compound, symmetry, system, theory, remark, result
TiSrO3, Pm-3m, "cubic perovskite structure, in tension along [111], other stresses relaxed", RPBE, "in r2SCAN the structure is unstable, or nearly so, even before it's strained", true tensile stress (at 45% tensile strain) 50.5 GPa; true tensile stress (at 47.5% tensile strain) 50.3 GPa; true tensile stress (at 50% tensile strain) 50.0 GPa; true tensile stress (at 52.5% tensile strain) 49.4 GPa
AlN, P63mc, "wurtzite-type, uniaxial tensile stress ∥ [0001] added to a fixed isotropic tension of 2 GPa, cell otherwise relaxed, stress and strain taken from the prestressed state", RPBE, -, true tensile stress (at 1% tensile strain) 3.11 GPa; true tensile stress (at 2.5% tensile strain) 7.86 GPa; true tensile stress (at 5% tensile strain) 15.6 GPa; true tensile stress (at 7.5% tensile strain) 22.7 GPa; true tensile stress (at 10% tensile strain) 28.5 GPa; true tensile stress (at 12.5% tensile strain) 32.3 GPa
SiO2, P3121, "α-quartz structure, uniaxial tension along [0001], all other stress components relaxed", DFT (PBEsol), -, true tensile stress (at 10.6% tensile strain) 9.60 GPa; true tensile stress (at 11.2% tensile strain) 10.4 GPa; true tensile stress (at 12.5% tensile strain) 12.2 GPa; true tensile stress (at 15% tensile strain) 15.8 GPa; true tensile stress (at 17.5% tensile strain) 19.7 GPa; true tensile stress (at 20% tensile strain) 24.0 GPa
NiAl, Pm-3m, "in tension along [100], other stresses relaxed", DFT (PBEsol), past the first instability in r2SCAN, true tensile stress (at 55% tensile strain) 42.1 GPa; true tensile stress (at 57.5% tensile strain) 42.5 GPa; true tensile stress (at 60% tensile strain) 42.5 GPa; true tensile stress (at 62.5% tensile strain) 42.3 GPa; true tensile stress (at 65% tensile strain) 41.8 GPa; true tensile stress (at 67.5% tensile strain) 41.0 GPa
Cu, Fm-3m, "in tension along [111], other stresses relaxed", r2SCAN meta-GGA, past the first instability in r2SCAN, true tensile stress (at 12.5% tensile strain) 20.1 GPa; true tensile stress (at 15% tensile strain) 22.0 GPa; true tensile stress (at 17.5% tensile strain) 23.1 GPa; true tensile stress (at 18.1% tensile strain) 23.3 GPa; true tensile stress (at 18.8% tensile strain) 23.5 GPa; true tensile stress (at 20% tensile strain) 23.8 GPa
TaN, P-6m2, "isostructural with WC, tensile axis [2-1-10], superposed isotropic tensile stress held at 2 GPa, remaining stresses relaxed, stress and strain with respect to the hydrostatically expanded crystal", r2SCAN meta-GGA, -, true tensile stress (at 15% tensile strain) 56.9 GPa; true tensile stress (at 17.5% tensile strain) 61.1 GPa; true tensile stress (at 20% tensile strain) 64.0 GPa; true tensile stress (at 22.5% tensile strain) 65.7 GPa; true tensile stress (at 25% tensile strain) 66.1 GPa; true tensile stress (at 27.5% tensile strain) 65.9 GPa
MoP, P-6m2, "WC-type crystal, [2-1-10] tensile test, cell otherwise free to relax", r2SCAN meta-GGA, -, true tensile stress (at 1% tensile strain) 2.93 GPa; true tensile stress (at 2.5% tensile strain) 6.98 GPa; true tensile stress (at 5% tensile strain) 12.8 GPa; true tensile stress (at 7.5% tensile strain) 17.7 GPa; true tensile stress (at 10% tensile strain) 21.5 GPa; true tensile stress (at 12.5% tensile strain) 24.2 GPa
Rh, Fm-3m, "relaxed [100] tensile loading at a fixed hydrostatic pressure of 4 GPa, with the pressurized crystal as the stress and strain reference", r2SCAN meta-GGA, "run without spin, though a magnetic state lies lower at the highest stress", true tensile stress (at 1% tensile strain) 3.43 GPa; true tensile stress (at 2.5% tensile strain) 8.37 GPa; true tensile stress (at 5% tensile strain) 16.0 GPa; true tensile stress (at 7.5% tensile strain) 22.6 GPa; true tensile stress (at 10% tensile strain) 28.1 GPa
GaN, P63mc, "ordered alloy with Al on 1 of 6 Ga sites, wurtzite structure, neutral Ga5AlN6 cell of symmetry P31m, in tension along [0001], other stresses relaxed", r2SCAN meta-GGA, -, true tensile stress (at 13.6% tensile strain) 35.8 GPa; true tensile stress (at 15% tensile strain) 35.0 GPa; true tensile stress (at 17.5% tensile strain) 26.1 GPa
Ge, Fd-3m, "tensile loading in the [221] direction, uniaxial stress state", RPBE, -, true tensile stress (at 1% tensile strain) 1.12 GPa; true tensile stress (at 2.5% tensile strain) 2.66 GPa; true tensile stress (at 5% tensile strain) 4.97 GPa; true tensile stress (at 7.5% tensile strain) 6.86 GPa; true tensile stress (at 10% tensile strain) 8.29 GPa; true tensile stress (at 12.5% tensile strain) 9.49 GPa
C, Fd-3m, "constant hydrostatic P = −2 GPa, tension ∥ [111], other σij relaxed, σ and ε referenced to the state under P alone", RPBE, -, true tensile stress (at 1% tensile strain) 10.9 GPa; true tensile stress (at 2.5% tensile strain) 25.8 GPa; true tensile stress (at 5% tensile strain) 46.9 GPa; true tensile stress (at 7.5% tensile strain) 62.9 GPa; true tensile stress (at 10% tensile strain) 73.4 GPa; true tensile stress (at 12.5% tensile strain) 77.0 GPa
RuAl, Pm-3m, "in tension along [100], other stresses relaxed", r2SCAN meta-GGA, -, true tensile stress (at 1% tensile strain) 2.36 GPa; true tensile stress (at 2.5% tensile strain) 5.71 GPa; true tensile stress (at 5% tensile strain) 10.8 GPa; true tensile stress (at 7.5% tensile strain) 15.3 GPa; true tensile stress (at 10% tensile strain) 19.3 GPa; true tensile stress (at 12.5% tensile strain) 22.8 GPa
La2O3, P-3m1, "A-type structure, in tension along [0001], other stresses relaxed", DFT (PBEsol), -, true tensile stress (at 15% tensile strain) 11.6 GPa; true tensile stress (at 16.2% tensile strain) 11.6 GPa; true tensile stress (at 17.5% tensile strain) 11.1 GPa
CoSi2, Fm-3m, "fluorite lattice, [111] tensile loading under constant 4 GPa hydrostatic confinement, all other strains free to relax, stress and strain as increments from the hydrostatic preload", DFT (PBEsol), -, true tensile stress (at 1% tensile strain) 2.48 GPa; true tensile stress (at 2.5% tensile strain) 5.95 GPa; true tensile stress (at 5% tensile strain) 10.6 GPa; true tensile stress (at 7.5% tensile strain) 13.4 GPa; true tensile stress (at 8.8% tensile strain) 13.8 GPa; true tensile stress (at 10% tensile strain) 14.1 GPa
W, Im-3m, "strained along the (111) plane normal, no lateral cell relaxation", r2SCAN meta-GGA, -, true tensile stress (at 36% tensile strain) 53.4 GPa; true tensile stress (at 39% tensile strain) 52.4 GPa
WSi2, I4/mmm, "C11b structure, in tension along [001], other stresses relaxed", r2SCAN meta-GGA, -, true tensile stress (at 1% tensile strain) 5.30 GPa; true tensile stress (at 2.5% tensile strain) 12.4 GPa; true tensile stress (at 5% tensile strain) 22.0 GPa; true tensile stress (at 7.5% tensile strain) 29.2 GPa